DFT results

crystal & symmetry & theory & density of states within about 0.2 eV of the Fermi level [states/eV per atom] \\
\hline
Mg$_3$Y$_3$Zn$_2$Al & P$\bar{6}$2m & DFT-HSE06 & 0.396 \\